Simulation summary

MoIrCuAl3 (P2/m); DFT-PBEsol; average nearest-neighbor distance at the 10-coordinate Mo site: 2.611 Å